Simulation summary

Crystal; Case; Functional; Remark; Equilibrium defect charge for any Fermi-level position in the band gap of 4H-SiC [e]
Al on Si's site near the interface of nitrided SiO2 on the polar faces of 4H-SiC; 3.1 Å into the 4H-SiC from interface 1, the Si face, (0001), of 4H-SiC against nitrided SiO2; DFT (r2SCAN); "one site in one model; shallow levels aren't counted"; -1